First-principles data

At the r²SCAN+rVV10 level, ferroelectric diammonium sulfate shows a me* of 0.52 mₑ. According to r²SCAN+rVV10, Ba4AsI5 (C2/m) has a me* of 0.55 mₑ.